r2SCAN predicts that a Ga atom (with a share of the trapped electrons; neighbours O at 1.86, 1.90 and 1.96 Å; nearest metal In at 2.72 Å; 3.88 Å from the defect) at interstitial H (charge -1; as a hydroxyl; nearest metals Zn at 2.4 Å, In at 2.5 Å, In at 2.5 Å, In at 2.6 Å and In at 2.9 Å) in amorphous In-Ga-Zn-O (In:Ga:Zn = 2:3:1) (remark: not checked against measurements; a learned potential made the glass; metals trap two of the electrons, and in HSE06 such forms are almost never as stable as charge +1; includes a lasting rearrangement of the glass; without the cell's charged background, about 0.2 eV higher per unit of positive charge; with the core hole its sign may differ) has a Ga 1s binding energy shift without final-state effects, relative to the Ga average in the defect-free film of -0.26 eV and an initial-state Ga 1s core-level shift (CLS) from the same atom's binding energy in the pristine structure of -0.09 eV. ωB97X-D3(BJ) predicts that the gas-phase reaction CoCp(CO) + Si(NH2)(OSiH3)3 → CoH(NHSi(OSiH3)3)Cp(CO) (second reactant: a molecular model of an amino group on oxide; surface modeled: silicon oxynitride) has a first reactant's Hirshfeld charge on cobalt of 0.15 e, a second reactant's reacting H–N bond length of 1.01 Å and a Mayer bond index for the H-N bond that reacts in the second reactant of 0.93. HSE06-D3(BJ)//r2SCAN+rVV10 predicts that the reaction Cu(NMe2)* → Cu vacancy + Cu(NMe2)(g) at a top Cu atom (originally bonded to 3 I) on CuI surface with (110) orientation (simulation cell with a 1.52 nm² cross-section parallel to the surface) (remark: not checked against measurements; includes a rearrangement of the surface; the vacancy's form may be peculiar to r2SCAN+rVV10) has a desorption energy (E$_{des}$) of the etch product of 4.30 eV. PBEsol ΔSCF on HSE06 geometries predicts that a Hf atom (bonded to 5 O at 1.99 to 2.25 Å and 1 N at 2.25 Å; bonded to the added N; 0.6 Å into the amorphous HfO2 from the interface) at an O vacancy with added NH (charge 0; 1.0 Å into the amorphous In2O3 from the interface) in a stack of amorphous HfO$_{2}$ on an amorphous In$_{2}$O$_{3}$ substrate (remark: atoms' shifts narrowly missed their lab check; one small model of the interface; the frozen core made Hf's shifts 21% too large in test molecules) has a Hf 4f binding energy shift relative to the average inside the defect-free amorphous HfO$_{2}$ of -0.08 eV, a Hf 4f initial-state shift with respect to the average binding energy in the interior of the amorphous HfO$_{2}$ without the defect of 0.03 eV and a final-state contribution to the Hf 4f core-level shift relative to the mean line inside defect-free amorphous HfO$_{2}$ of -0.11 eV. PBEsol at r2SCAN's lattice gives Al on Ga's site next to interstitial O in InGaZnO4 [P2/m] (Ga and Zn ordered in rows, charge +2, C1 symmetry, local vibrational mode: the 2nd highest of 5) (remark: its lab check passed, but had no case like this) an ω$_{harm}$ of 758 cm⁻¹. PBEsol gives Mo5 cluster adsorbed on monolayer MoTe$_{2}$ (best structure from the search, no reaction with the substrate) (remark: the same calculation in r2SCAN+rVV10 missed its lab check) an E$_{form}$ per atom (vs. bulk metal) of 2.89 eV and a cohesive energy per atom of the adsorbed cluster, including its bonding to the surface, vs. free atoms (positive = bound) of 4.23 eV. r2SCAN with half a core hole predicts that an O atom (neighbours In at 2.08 Å (which has 4 O), In at 2.19 Å (4 O), In at 2.24 Å (5 O), In at 2.29 Å (7 O); 2.55 Å from the defect) at an O vacancy (charge 0; the missing O was bonded to 3 In; nearest metals In at 1.8 Å, In at 1.8 Å, In at 2.5 Å, In at 3.4 Å and In at 3.7 Å) in non-crystalline In$_{2}$O$_{3}$ (broadening of 1 eV, energy axis shifted so the ZnO peak matches experiment) (remark: such values missed their lab check; a learned potential made the glass) has an oxygen K-edge photoabsorption onset (defined by σ reaching 0.25 Mb) of 530.76 eV, a center of gravity of the O K-edge absorption from 528 to 548 eV of 538.25 eV, an O K-edge NEXAFS peak position (1st of 4) of 533.6 eV, an E$_{peak}$ (O K-edge XAS, 2nd of 4 peaks) of 535.7 eV, a position of the 3rd of 4 oxygen K-edge X-ray absorption peaks of 540.9 eV and an O K-edge XAS peak position (4th of 4 peaks) of 543.8 eV. r2SCAN + harmonic transition-state theory predicts that a vacant oxygen site near the boundary between amorphous SiO$_{2}$ and the ($\bar{2}$01) face of β-phase Ga$_{2}$O$_{3}$ (1.0 Å into the β-Ga2O3 from interface 1, total charge +1, reaction: H in the O vacancy → the vacancy + H on a nearby anion) (remark: one path at one site in one model; only H's modes are counted; no tunnelling; not checked against measurements) has a forward H/D kinetic isotope effect at 125 °C of 1.7, a forward H/D kinetic isotope effect at 400 °C of 1.5, a reverse H/D kinetic isotope effect at 125 °C of 4.2 and a reverse H/D kinetic isotope effect at 400 °C of 2.5. r2SCAN+rVV10 predicts that SiH2(NHtBu)2 adsorbed on β-Si3N4(0001) with 6.0 OH and 6.0 NH per nm² (0.67 intact molecules per nm²) (remark: not checked against measurements; the surface is metastable, as it has a lower form) has an adsorbate binding energy E$_{b}$ (more negative = stronger binding) of -0.91 eV. HSE06 on r2SCAN geometries predicts that an O atom (bonded to 4 Zn; 3.16 Å from the defect) at an O vacancy holding one H (charge +1; as H on metal; the missing O was bonded to 1 Ga and 3 Zn; nearest metals Ga at 1.8 Å, Zn at 1.9 Å, Zn at 2.4 Å, Zn at 3.0 Å and Zn at 3.2 Å) in amorphous oxide of Ga and Zn in the atomic ratio 1:2 (remark: such values missed their lab check; a learned potential made the glass) has a ¹⁷O quadrupole coupling C_Q (eQV_zz/h) of 2.16 MHz. PBEsol predicts that a single Ni atom adsorbed on monolayer WSe$_{2}$ (remark: the same calculation in r2SCAN+rVV10 missed its lab check on metal adatoms) has an adsorption energy relative to the free atom (negative = bound) of -3.388 eV. r2SCAN+rVV10 gives a full inhibitor layer of (dimethylamino)trimethylsilane (bound by SiMe3(NMe2) + H* → SiC3H9* + C2H7N) on a-TiO$_{2}$ (4.1 OH/nm²) (1.46 nm² surface unit cell, packing density 3.4 molecules/nm²) (remark: one patch of a glass that a learned potential made) an E$_{HOMO}$ − E$_{vac}$ of the slab of -6.63 eV and a LUMO energy of the slab relative to the vacuum level of -3.60 eV. ωB97M-V//ωB97X-D3(BJ) predicts that gaseous PdF3 (name: palladium trifluoride) (remark: not checked against measurements; a ground state's spin is unsure) has an adiabatic ionization energy of 12.55 eV. optB88-vdW//r2SCAN+rVV10 gives the reaction HfCp(NMe2)3 → Hf(C5H5)(NMe2)2* + NMe2* (HfCp(NMe2)3 = (cyclopentadienyl)tris(dimethylamido)hafnium) at a full inhibitor layer of trimethylamine (bound by NMe3 → C3H8N* + ½ H2; 3.2 per nm²) on clean (0001) surface of ruthenium (cell footprint 1.57 nm²) (remark: not checked against measurements; from a constrained structure, not a true saddle; the inhibitors move aside, over an unknown barrier) an apparent activation energy relative to the separated reactants of 1.69 eV, an E$_{a}$ from the adsorbed state of 2.68 eV and a change in transition-state energy due to the inhibitor (inhibited − uninhibited, most favorable site on each) of 3.40 eV. r2SCAN ΔSCF on r2SCAN+rVV10 geometries predicts that a surface Al atom (bonded to 6 Ni and 3 Al, and to O of the adsorbate; 0.2 Å above the adsorbate-free surface's top heavy atom) beside intact adsorbed N2O on NiAl(110) (clean surface) (θ = 1.08 nm⁻²) (remark: its lab check passed, but had no case like this; at best metastable, as a reacted form is lower) has an Al 2p3/2 BE shift from the substrate signal of 0.24 eV, an initial-state contribution to the substrate-referenced aluminum 2p3/2 binding-energy shift of 0.24 eV and a screening component of the substrate-referenced aluminum 2p3/2 binding-energy shift of 0.00 eV. harmonic transition-state theory on optB88-vdW//rev-vdW-DF2 gives the reaction Ir(acac)* + H* → Ir* + Hacac* on Ir(111) (Hacac: acetylacetone (enol), acac: acetylacetonate) (remark: the same calculation in rev-vdW-DF2 missed its lab check on barriers; only an estimate, as no saddle converged) a log10 k$_{fwd}$ (s⁻¹ per site, unit coverages) at 200 °C of -1.9, a log10 k$_{fwd}$ (s⁻¹ per site, unit coverages) at 300 °C of 0.9, a log10 k$_{fwd}$ (s⁻¹ per site, unit coverages) at 400 °C of 2.8 and a log10 of the backward rate constant in site⁻¹ s⁻¹ at 300 °C and unit coverages of 7.9.